First-principles data

[r2SCANh] rhombohedral Rb2ScAgF6 (R-3): theoretical widest gap near the Fermi level = 4.873 eV, theoretical gap between filled and empty levels = 4.873 eV